{"formula": "C on O's site with added H near the interface of amorphous SiO2 on β-Ga2O3(-201)", "case": "site 3.2 Å deep in the β-Ga2O3 layer from interface 1", "xc": "hybrid DFT (HSE06)", "remark": "one site in one model; the passivant doesn't stay bonded at the defect; its depth differs with its charge; not checked against measurements", "binding energy (positive if bound) relative to interstitial H 5.2 Å into the β-Ga2O3 (Fermi level at the CBM of β-Ga2O3) [eV]": 0.41}